Computed values

With DFT (PBEsol), we obtain for rhombohedral MoRh (R-3m) a density of states within about 0.2 eV of the Fermi level of 0.906 states/eV per atom, a mean Fermi velocity of 6.035 10⁵ m/s and an energy relative to the Pmma structure of 174.3 meV/atom.

With N12-SX, we obtain for tetragonal Mg2CdZnTe4 (P-4m2) a calculated smallest direct gap of 2.442 eV.

Calculations on AgZnAsS4 (I-4) with PBEsol+U yield a calculated smallest direct gap of 1.653 eV.

Calculations on LaAuSe2 (Pnnm) (-1.5% biaxial strain in the (010) plane) with DFT (PBEsol) yield a volume of 27.0 Å³ per atom.

With CHGNet 0.3.0 (machine-learned potential), we obtain for cubic Ni2AgZn (Fm-3m) (P = 16 GPa) a volume of 12.2 Å³ per atom.

Calculations on trigonal Y2In3Ga3Sb8 (P3m1) with WC yield a calculated band gap of 0.00 eV.

With PET-OMAD-S (machine-learned potential), we obtain for tetragonal La2Ru2GeSi (P4mm) (P = 4 GPa) (remark: without LO-TO splitting) a highest zone-center phonon frequency of 350 cm⁻¹.

Calculations on ZnTiF6 (C2/m) with DFT (PBEsol) (remark: without LO-TO splitting) yield a highest zone-center phonon frequency of 659 cm⁻¹.

Calculations on tetragonal Hf3TaC2N2 (P4/mmm) with PET-OMat-S (machine-learned potential) yield an elastic constant C44 of 130.8 GPa, a Poisson's ratio (Hill average) of 0.242, a longitudinal speed of sound in a polycrystal of 5.968 km/s, a transverse speed of sound in a polycrystal of 3.482 km/s and an elastic Debye temperature of 505.4 K.

Calculations on monoclinic Ba2AgCuS4 (C2/m) (fixed Sr2AgCuS4 cell) with DFT (PBEsol) yield a lowest optical phonon at the zone centre (negative if imaginary) of -63.73 cm⁻¹.

Calculations on trigonal PtPd2 (P-3m1) ((0001) plane strained biaxially by +3%) with HSE12s (remark: without LO-TO splitting) yield a highest zone-center phonon frequency of 192 cm⁻¹.

With DFT (r2SCAN), we obtain for monoclinic nickel metavanadate (C2/m) (remark: doubtful: it relaxed to a cell whose proportions differ from the given one's by over 8%) a net magnetic moment of 0.22 μB per atom.